| Crystal | Space group | System | Functional | Remark | Result |
|---|---|---|---|---|---|
| AgGaTe2 | I-42d | +0.5% biaxial strain in the (001) plane | PBEsol | - | energy relative to the unstrained cell 0.204 meV/atom; mean in-plane stress, positive in tension 0.258 GPa |
| C12H14N2O2S4 | P21/c | - | LDA | doubtful: it includes the strain energy of another functional's geometry | formation energy -0.24 eV per atom |
| C2H8ClNOGe | P-1 | under 3 GPa | DD-RSH-CAM | - | calculated band gap 7.53 eV |
| Fe-Pt-Pd compound Fe5Pt4Pd | Pmmm | under 12 GPa | PBEsol | - | longest distance from Fe to its first shell of neighbours 2.652 Å; change in volume -4.563 % |